DFT results

According to r2SCAN, cubic distrontium silicide has a volumetric mass density of 3.04 g/cm³, a decomposition energy (negative if stable) of 6 meV per atom and a crystal binding energy relative to isolated atoms of 3.21 eV atom⁻¹.